compound & space group & system & theory & result \\
\hline
zirconium nitride (ZrN) & Fm$\bar{3}$m & vacancy-assisted Ca migration, substituting for Zr, as a complex with a vacant Zr site & r²SCAN & Bader charge on Ca in the most stable configuration 1.34 e; local magnetic moment on Ca in the most stable configuration 0 μ_B; ground-state relaxation volume -0.2 Å^3; minimum Ca-N distance in the ground state 2.36 Å \\
niobium carbide (NbC) & Fm$\bar{3}$m & vacancy-assisted Ca migration, substituting for Nb, as a complex with a vacant Nb site & r²SCAN & Q$_B$(Ca, TS) from Bader charge analysis 1.29 e; local magnetic moment on Ca in the transition state 0 μ_B; transition-state relaxation volume 11.1 Å^3; shortest Ca-C interatomic distance at the saddle point 2.32 Å \\